We ran r2SCAN+SOC on a neutral Ti vacancy (site 2 of 2) in Ti4GaAlN2 in P-6m2 (32-atom cell, from the pure elements) and found that its formation enthalpy is 3.4 eV.

We ran r2SCAN on PbSiGe3O9 in P-6c2 and found that its ΔHf is -2.0 eV/atom.

We ran PET-OMAD-S (machine-learned potential) on neutral V_Ge (site 2 of 3) in Sr2Pt3AuGe4 in P-4m2 (30-atom cell, from the pure elements) and found that its formation enthalpy is 1.6 eV.

When HfNiGe in F-43m is calculated with LDA, the birefringence (ne − no) is 0.000.

When the (100) surface of YFe4Si2 in P42/mnm (3.5 Å film) is calculated with HISS (remark: doubtful: it includes the strain energy of another functional's geometry), the surface energy per unit area is 1.9 J m⁻².

We ran HSE06 on neutral Si_Pd in Ba2Pd6SiAs in R-3m (30-atom cell, from the pure elements) (remark: doubtful: it includes the strain energy of another functional's geometry) and found that its formation enthalpy is 1.2 eV.

When HfZr7Si8 in Cm is calculated with PBEsol, the ΔHf is -1.0 eV/atom.

When Zn substituting for Li (site 1 of 2) in Li2BeSiTe4 in I-4 (1 in 8) is calculated with PBEsol, the substitution energy E_sub is 2.0 eV.

When CoPt2Pd in P4/mmm is calculated with r2SCAN, the lattice parameter along the a axis is 2.717 Å and the unit-cell edge length c is 7.700 Å.

We ran DD-RSH-CAM on Al2AsBi in I-42d and found that its calculated widest gap in the density of states around EF is 1.208 eV and its calculated highest occupied to lowest unoccupied eigenvalue gap is 1.208 eV.

We ran SevenNet-0 (machine-learned potential) on Hf10ZrTiSn4Ge2 in Imm2 and found that its V/N is 21 Å³/atom.

We ran PBEsol on neutral Ar_i in Rb2TeO4 in I4/mmm (35-atom cell, from the pure elements) and found that its formation enthalpy is 2.9 eV.